DFT (LDA) gives the (100) surface plane of E-phase TiNiSi (9.2 Å film) a WF of 4.70 eV.
LDA+U gives Fe2O3 (space group R-3c) a mean density of states in a window of roughly ±0.4 eV centred on E_F of 0.348 states/eV per atom, a spin polarization around the Fermi energy of 12.43 % and a maximum site-projected spin moment of 4.105 μ_B. In the lab, Fe2O3 (α, R-3c) shows an ordered moment of 4.9 μB (for Fe, 4.2 K).
DFT-PBE gives ordered Mg0.2Cd0.8Se (space group Cm) an electron effective mass m* of 0.08 m_e.
DFT (r2SCAN) predicts that Li2SbAsO6 (space group R3) has an electron effective mass m* of 0.49 m_e.
SCC-DFTB+LJ (tight binding) gives neutral V_{C} (site 2 of 2) in carbon (space group C2/m) (36-atom cell, from the pure elements) (remark: doubtful: it includes the strain energy of another functional's geometry) an E_f of 8.22 eV.
DFT (r2SCAN) predicts that Si_{P} (site 1 of 2) in ordered NbAs0.25P0.75 (space group C2) (8.33% Si) (remark: doubtful: the average over energy may be far from the value at the Fermi level itself, and can even change the other way) has a mean density of states in a window of roughly ±0.4 eV centred on E_F of 0.278 states/eV per atom.
HSE06@PBE gives the (10-11) surface plane of SrCd2As2 (space group P-3m1) (6.8 Å film) an ionization potential of 4.23 eV.
rSCAN gives ordered Ge0.3Si0.7 (space group P1) a calculated largest gap near E_F of 0.744 eV and a calculated energy gap between occupied and unoccupied states of 0.744 eV. When Ge0.3Si0.7 (alloy, amorphous) is measured, the optical gap is 1.5 eV (film, hydrogenated amorphous alloy).
DFT (LDA) gives Co_{Ca} (4-fold site) in orthorhombic dicalcium silicide (1 in 16) (remark: doubtful: the moment doesn't fit the electron count, so bands are partly filled on this k-mesh) a total spin moment m_s of the cell of 2.542 μ_B and a maximum site-projected spin moment of 1.375 μ_B.
DFT-PBEsol gives the (001) surface of ZrNbP (space group Pnma) (4.1 Å film) a WF of 3.93 eV.
PW91 gives Ir_{Ru} in marcasite-type ruthenium diarsenide (space group Pnnm) (1 in 8) (remark: doubtful) a total spin moment m_s of the cell of 0.001 μ_B and a maximum site-projected spin moment of 0.000 μ_B.
AM05 gives the (110) surface plane of Pb3SeTe2 (space group I4/mmm) (12.7 Å film) (remark: doubtful: it includes the strain energy of another functional's geometry) a γ_surf of 0.17 J m-2.